LaCoGa4 (space group Cmcm) by r2SCAN → electrons per atom (filled shells, Ga 4s) 1.1, band centre from the Fermi level (filled shells, Ga 4s) -6.18 eV, electrons per atom (filled shells, Ga 4p) 2.0, band centre from the Fermi level (filled shells, Ga 4p) -3.29 eV
YSnS (space group P4/nmm) by r2SCAN → electrons per atom (filled shells, Y 4d) 1.8, electrons per atom (filled shells, Sn 5s) 1.4, band centre from the Fermi level (filled shells, Sn 5s) -7.38 eV, electrons per atom (filled shells, Sn 5p) 2.8, electrons per atom (filled shells, S 3p) 4.8, band centre from the Fermi level (filled shells, S 3p) -3.64 eV
Mg2Pd4Cu2B (space group I4/mmm) by r2SCAN → electrons per atom (filled shells, Pd 4d) 9.4, band centre from the Fermi level (filled shells, Pd 4d) -3.65 eV, electrons per atom (filled shells, Cu 3d) 9.7, band centre from the Fermi level (filled shells, Cu 3d) -3.19 eV, electrons per atom (filled shells, B 2p) 2.6, band centre from the Fermi level (filled shells, B 2p) -5.04 eV
Tl2SnS3 (space group C2/m) by r2SCAN+rVV10 → electrons per atom (filled shells, Tl 6s) 1.9, band centre from the valence band top (filled shells, Tl 6s) -4.34 eV, electrons per atom (filled shells, Tl 6p) 0.9, electrons per atom (filled shells, Sn 5s) 1.2, band centre from the valence band top (filled shells, Sn 5s) -8.73 eV, electrons per atom (filled shells, Sn 5p) 2.0